Q: What does r²SCAN+rVV10 with HSE06 band edges give for a bilayer with PtSe2 on top of WSi2N4 (remark: this method failed a lab check: barrier for holes)?
A: The valence band offset ΔEv (positive if lower in PtSe2) is 0.126 eV.

Task: estimate the r²SCAN+rVV10 with HSE06 band edges result for CH on HfS3 (remark: unreliable, as it has next to no gap; this method failed a lab check: barrier for holes).
Answer: valence band offset ΔEv (positive if lower in CH) -1.17 eV